Simulation summary

Within rev-vdW-DF2, the band of the Zr-N stretch of N bonded to two C and Zr (mixed with the skeletal bend at N bonded to two C and Zr; the lower in wavenumber of 2 such; one mode per cell) at the reacting site after the step O-SiMe3* + ZrCp(NMe2)3 → O-Zr(C5H5)(NMe2)2* + SiMe3(NMe2) (earlier: SiMe3(NMe2) binds at O-H and loses NMe2 as HNMe2) on (101) surface of α-cristobalite SiO2 with 4.9 Q³ silanols/nm² (1.6 nm² cell) (remark: not checked against measurements; the product may have lower forms) is found to have a per-cell infrared absorption intensity for light polarized normal to the surface of 0.0 km/mol.